First-principles data

r2SCAN+rVV10 run on α-cristobalite SiO2(101) with 4.9 single silanols per nm², band of the Si-O stretch of OH bonded to Si (mixed with the motion of the slab's own bonds; 4 modes per cell) at the reacting site after the step B-O-H* + HfCl4 → B-O-HfCl3* + HCl (earlier: BCl3 binds at O-H and loses Cl as HCl, then H2O replaces the grafted group's Cl with OH, releasing HCl (twice)), 1.6 nm² cell (remark: such values missed their lab check in r2SCAN+rVV10; the product may have lower forms) finished: harmonic wavenumber of the lowest mode in the band = 943 cm-1, harmonic vibrational frequency of the band's highest mode = 971 cm-1
r2SCAN+rVV10 run on clean (100) face of silicon with p(2×2)-ordered buckled dimers, band of the antisymmetric deformation of CH3 bonded to N (mixed with the bend of CH bonded to two C and Hf; 12 modes per cell) at the reacting site after the step HfCp(NMe2)3 → Hf(C5H5)(NMe2)2* + NMe2*, simulation cell of 1.2 nm² (remark: the product may have lower forms) finished: harmonic wavenumber of the lowest mode in the band = 1434 cm-1, harmonic vibrational frequency of the band's highest mode = 1496 cm-1
r2SCAN+rVV10 run on β-Si3N4(10-10) with 4.5 NH2 and 4.5 NH per nm², band of the rock of CH3 bonded to N (the highest in wavenumber of 3 such; 3 modes per cell) at the reacting site after the step N-H* + Hf(NMe2)4 → N-Hf(NMe2)3* + HNMe2, 1.3 nm² cell (remark: such values missed their lab check in r2SCAN+rVV10; the product may have lower forms) finished: harmonic wavenumber of the lowest mode in the band = 1265 cm-1, harmonic vibrational frequency of the band's highest mode = 1278 cm-1, harmonic wavenumber for polarization perpendicular to the surface = 1277 cm-1, harmonic IR band position for light polarized parallel to the surface = 1268 cm-1
r2SCAN+rVV10 run on clean W(110), band of the bend of CH bonded to two C and two W (mixed with the bend of CH bonded to two C and W; the highest in wavenumber of 5 such; 2 modes per cell) at the reacting site after the step RuCp2 → Ru(C5H5)* + C5H5*, simulation cell of 1.1 nm² (remark: such values missed their lab check in r2SCAN+rVV10; the product may have lower forms) finished: harmonic wavenumber of the lowest mode in the band = 1289 cm-1, harmonic vibrational frequency of the band's highest mode = 1313 cm-1
r2SCAN+rVV10 run on AlN(10-10), with one NH2 on each top Al and one H on each top N, band of the Al-N stretch of NH2 bonded to Al (2 modes per cell) at the reacting site before the step N-H* + SiMe3(NMe2) → N-SiMe3* + HNMe2, 0.9 nm² cell finished: harmonic wavenumber of the lowest mode in the band = 715 cm-1, harmonic vibrational frequency of the band's highest mode = 737 cm-1, harmonic wavenumber for polarization perpendicular to the surface = 737 cm-1, harmonic IR band position for light polarized parallel to the surface = 730 cm-1
r2SCAN+rVV10 run on clean Ru(0001), band of the skeletal bend at C bonded to O and W (mixed with the skeletal bend at W bonded to five C and four Ru; the higher in wavenumber of 2 such; 5 modes per cell) at the reacting site before the step W(CO)5* → W(CO)4* + CO* (earlier: W(CO)6 dissociates at its bond to CO), simulation cell of 1.0 nm² (remark: such values missed their lab check in r2SCAN+rVV10) finished: harmonic wavenumber of the lowest mode in the band = 445 cm-1, harmonic vibrational frequency of the band's highest mode = 515 cm-1